Zn$_4$In$_2$O$_7$ (P6$_3$/mmc) was studied in DFT (r2SCAN), where its hole effective mass m$_h$* in the (001) plane equals 2.5 m_e. Within r2SCAN+rVV10, BaTe (barium telluride) (P6$_3$/mmc) is found to have a hole effective mass m$_h$* in the (001) plane of 0.72 m_e and an effective mass of holes in the c direction of 0.71 m_e. Mn4(PO4)3 (P-1) was studied in r2SCAN+U, where its m$_h$* (2° from b) equals 12 m_e and its hole mass m$_h$ at 10 degrees from [10$\bar{1}$] equals 16 m_e. Within DFT (r2SCAN), Na$_3$PtPu$_3$S$_8$ (R$\bar{3}$m) is found to have a hole effective mass m$_h$* in the (001) plane of 42 m_e. Within r2SCAN+rVV10, δ-germanium disulfide (I4$_1$/acd) is found to have a hole effective mass m$_h$* in the (001) plane of 2.5 m_e and an effective mass of holes in the c direction of 5.1 m_e. Within r2SCAN+rVV10, C$_9$H$_9$BrO$_3$ (P2$_1$) is found to have a hole effective mass along the b axis of 1.5 m_e. Within DFT (r2SCAN), Pb$_2$(BO$_3$)F (P6$_3$/m) is found to have a hole effective mass m$_h$* in the (001) plane of 22 m_e and an effective mass of holes in the c direction of 1.1 m_e. NaCd$_2$MoF$_8$ (Cmmm) was studied in r2SCAN+U, where its m$_h$* along a equals 5.9 m_e, its hole effective mass along the b axis equals 25 m_e and its effective mass of holes in the c direction equals 34 m_e. Within DFT (r2SCAN), Cm$_2$GeMoO$_8$ (I$\bar{4}$) is found to have a hole effective mass m$_h$* in the (001) plane of 9.3 m_e and an effective mass of holes in the c direction of 10 m_e. Zn$_2$NiWO$_6$ (P2$_1$/c) was studied in r2SCAN+U, where its hole effective mass along the b axis equals 2.4 m_e, its m$_h$* along a equals 3.1 m_e and its out-of-plane hole effective mass (⊥ ab) equals 14 m_e. Ba$_6$O$_5$Se (C2/m) was studied in DFT (r2SCAN), where its effective mass of holes in the [10$\bar{1}$] direction equals 0.42 m_e, its effective mass of holes in the [101] direction equals 6.0 m_e and its hole effective mass along the b axis equals 9.9 m_e. CaMg$_2$Ga$_2$N$_4$ (Cm) was studied in DFT (r2SCAN), where its hole effective mass along the b axis equals 1.3 m_e, its hole effective mass at 12 degrees from the direction perpendicular to the bc plane equals 2.6 m_e and its effective hole mass along a direction tilted 12° from the c axis equals 4.6 m_e. C$_{16}$H$_8$F$_2$N$_2$O$_2$ (P2$_1$/c) was studied in r2SCAN+rVV10, where its m$_h$* along a equals 2.6 m_e and its hole effective mass along the b axis equals 3.9 m_e. Within DFT (r2SCAN), Cs$_2$In$_4$O$_7$ (P$\bar{3}$1m) is found to have a hole effective mass m$_h$* in the (001) plane of 2.8 m_e and an effective mass of holes in the c direction of 1.2 m_e. BaCe(PO$_4$)$_2$ (barium cerium(IV) phosphate) (C2) was studied in DFT (r2SCAN), where its hole mass m$_h$ at 8 degrees from [10$\bar{1}$] equals 3.1 m_e, its hole effective mass along the b axis equals 3.4 m_e and its hole mass m$_h$ at 13 degrees from [101] equals 7.8 m_e. SrCrSn2F8 (Pmmm) was studied in r2SCAN+U, where its m$_h$* along a equals 33 m_e. Bi$_2$OSe$_2$ (Ibam) was studied in DFT (r2SCAN), where its effective mass of holes in the c direction equals 0.24 m_e, its m$_h$* along a equals 1.6 m_e and its hole effective mass along the b axis equals 4.8 m_e. Within r2SCAN+rVV10, Cs$_3$Na$_2$NpS$_6$ (C2/m) is found to have a hole mass m$_h$ at 2 degrees from [101] of 1.2 m_e, a hole effective mass along the b axis of 1.7 m_e and a hole mass m$_h$ at 5 degrees from [10$\bar{1}$] of 6.3 m_e. Cs3Na3CdBr8 (R-3m) was studied in r2SCAN+rVV10, where its hole effective mass m$_h$* in the (001) plane equals 3.8 m_e and its effective mass of holes in the c direction equals 16 m_e. Within r2SCAN+rVV10, Y3AsTe3 (P63/m) is found to have a hole effective mass m$_h$* in the (001) plane of 0.51 m_e and an effective mass of holes in the c direction of 0.092 m_e. ScNbRh$_2$Bi$_2$ (Pmn2$_1$) was studied in DFT (r2SCAN), where its m$_h$* along a equals 0.33 m_e and its effective mass of holes in the c direction equals 0.70 m_e. BaFe(PO$_4$)(OH) (P2$_1$2$_1$2$_1$) was studied in r2SCAN+U, where its effective mass of holes in the c direction equals 9.5 m_e and its m$_h$* along a equals 29 m_e. Within r2SCAN+rVV10, As$_2$S$_5$ (arsenic pentasulfide) (C2/c) is found to have an effective mass of holes in the c direction of 0.47 m_e, a hole effective mass along the b axis of 3.1 m_e and a m$_h$* normal to the bc plane of 12 m_e. MnSnF$_6$ (R$\bar{3}$) was studied in r2SCAN+U, where its hole effective mass m$_h$* in the (001) plane equals 4.4 m_e and its effective mass of holes in the c direction equals 2.8 m_e. Rb3La2UTe6 (C2/m) was studied in r2SCAN+rVV10, where its m$_h$* along a equals 15 m_e and its hole effective mass along the b axis equals 15 m_e. Within r2SCAN+rVV10, K$_3$BP$_2$ (C2/c) is found to have a hole mass m$_h$ at 12 degrees from [10$\bar{1}$] of 1.1 m_e, a hole effective mass along the b axis of 1.9 m_e and a hole mass m$_h$ at 13 degrees from [101] of 2.4 m_e. Sr$_3$Cr$_2$MoO$_9$ (P$\bar{3}$m1) was studied in r2SCAN+U, where its hole effective mass m$_h$* in the (001) plane equals 3.1 m_e and its effective mass of holes in the c direction equals 8.9 m_e. C$_8$H$_6$N$_4$OS (P$\bar{1}$) was studied in r2SCAN+rVV10, where its hole mass m$_h$ at 21 degrees from [110] equals 3.5 m_e, its hole mass m$_h$ at 8 degrees from [1$\bar{1}$0] equals 11 m_e and its effective hole mass along a direction tilted 6° from the c axis equals 23 m_e. Within DFT (r2SCAN), PbZn$_2$F$_6$ (P$\bar{3}$1m) is found to have a hole effective mass m$_h$* in the (001) plane of 1.6 m_e and an effective mass of holes in the c direction of 1.0 m_e. Within DFT (r2SCAN), Na$_3$SnSiO$_4$(BO$_3$) (P2$_1$/m) is found to have a hole mass m$_h$ at 29 degrees from [101] of 15 m_e, an effective mass of holes in the [10$\bar{1}$] direction of 30 m_e and a hole effective mass along the b axis of 31 m_e. Within r2SCAN+rVV10, C11H11N3O (P21) is found to have a hole effective mass along the b axis of 11 m_e and a hole mass m$_h$ at 19 degrees from [101] of 24 m_e. Within r2SCAN+rVV10, Cs3OF (P21/m) is found to have a hole effective mass along the b axis of 3.5 m_e, a m$_h$* along a of 4.2 m_e and an effective mass of holes in the c direction of 47 m_e.